Computed values

At the PBEsol level, a (10-10)-oriented surface of PdBi (space group P63/mmc) (11.1 Å film) shows a mean nearest-neighbour distance of 2.789 angstrom, a slab thickness between the outermost nuclei of 9.473 angstrom and a shortest interatomic contact of 2.777 angstrom.